Calculated properties

Task: estimate the revM11 result for neutral v(Cl) in Cs2PbCl6 (space group P-3) (supercell of 27 atoms).
Answer: calculated HOMO-LUMO gap 5.501 eV, net μ_spin per cell 1 μ_B and largest single-site spin moment (m_max) 0.233 μ_B

Task: estimate the HSE06 result for neutral v(In) (site 2 of 3) in In6AlSb7 (space group Imm2) (supercell of 28 atoms).
Answer: calculated HOMO-LUMO gap 0.000 eV

Task: estimate the HSE06 result for Mg(Mn) in CaMnF5 (space group C2/c) (site fraction 1/4) (remark: not the ground state).
Answer: calculated HOMO-LUMO gap 0.738 eV, net μ_spin per cell 11 μ_B and largest single-site spin moment (m_max) 3.289 μ_B

Q: What does PBEsol+D3(BJ) give for Au substituting for Zn (3-fold site) in CdZnSiO4 (space group Cm) (1 in 4)?
A: The calculated HOMO-LUMO gap is 0.000 eV.

Q: What does SOGGA11 give for Sn(As) (site 1 of 4) in InGa3P2As2 (space group R3m) (site fraction 1/12)?
A: The calculated HOMO-LUMO gap is 0.000 eV.

Q: What does HSE06 give for I(Se) (site 1 of 4) in GeSb4Se7 (space group P-3m1) (site fraction 1/21)?
A: The calculated HOMO-LUMO gap is 0.000 eV.

Task: estimate the r²SCAN result for Ga(Si) (site 4 of 5) in Sn7Si5 (space group Pm) (site fraction 1/10).
Answer: calculated HOMO-LUMO gap 0.000 eV

Q: What does DD-PBE0 give for Ni(Al) in GdAlO3 perovskite (site fraction 1/8)?
A: The calculated HOMO-LUMO gap is 2.897 eV, the net μ_spin per cell is 57 μ_B and the largest single-site spin moment (m_max) is 6.932 μ_B.

Task: estimate the PBEsol result for Zn8Ge8SiAs15 (space group C2).
Answer: calculated HOMO-LUMO gap 0.000 eV

Task: estimate the HSE12 result for neutral S(Ag) in NaAgGa2S4 (space group I-4) (supercell of 32 atoms).
Answer: calculated HOMO-LUMO gap 1.929 eV, net μ_spin per cell 1 μ_B and largest single-site spin moment (m_max) 0.429 μ_B

Task: estimate the r2SCAN-L result for AgInZrTe3 (space group P-1).
Answer: calculated HOMO-LUMO gap 0.049 eV

Task: estimate the LDA+U result for neutral v(O) (next to 1 U) in a sheet of UB2O6 (supercell of 27 atoms).
Answer: calculated HOMO-LUMO gap 2.217 eV

Q: What does rev-vdW-DF2 give for neutral v(As) (site 5 of 6) in In2BAs3 (space group P3m1) (supercell of 48 atoms)?
A: The calculated HOMO-LUMO gap is 0.000 eV.

Q: What does HSE06 give for Al(Co) in B20 CoSi (x_Al = 12.5%)?
A: The calculated HOMO-LUMO gap is 0.000 eV.

Q: What does r²SCAN give for Hf(Sc) in CsCl-type ScCo (site fraction 1/16) (remark: doubtful: the moment doesn't fit the electron count, so bands are partly filled on this k-mesh)?
A: The calculated HOMO-LUMO gap is 0.000 eV.

Task: estimate the TASK result for Bi(Cr) in 2H-CrS2 (site fraction 1/8) (remark: doubtful: the moment doesn't fit the electron count, so bands are partly filled on this k-mesh).
Answer: calculated HOMO-LUMO gap 0.000 eV

Task: estimate the r²SCAN result for neutral In(Sc) (site 2 of 3) in YSc6InN8 (space group P4/mmm) (supercell of 32 atoms).
Answer: calculated HOMO-LUMO gap 0.661 eV

Task: estimate the r2SCAN+SOC result for In2Ga5As2Sb5 (space group Imm2).
Answer: calculated HOMO-LUMO gap 0.028 eV

Task: estimate the sX-LDA result for As(P) (8-fold site) in K2P3 (space group Fmmm) (x_As = 8.33%).
Answer: calculated HOMO-LUMO gap 0.811 eV

Task: estimate the HSEsol result for neutral v(Al) (site 5 of 8) in Al8PAs3Sb4 (space group Pm) (supercell of 32 atoms).
Answer: calculated HOMO-LUMO gap 0.000 eV

Task: estimate the r²SCAN result for Se(As) (site 4 of 7) in ordered InP0.125As0.875 (space group Cm) (site fraction 1/21).
Answer: calculated HOMO-LUMO gap 0.000 eV

Task: estimate the HSE06+D3(BJ) result for CuSiO3 (space group Pmma) (remark: not the ground state).
Answer: calculated HOMO-LUMO gap 3.814 eV and largest single-site spin moment (m_max) 0.777 μ_B

Q: What does PBEsol give for ZrSiS (space group P4/nmm)?
A: The calculated HOMO-LUMO gap is 0.000 eV.

Task: estimate the SCAN+rVV10 result for NaBa4CuC2O10 (space group I-42m).
Answer: calculated HOMO-LUMO gap 1.517 eV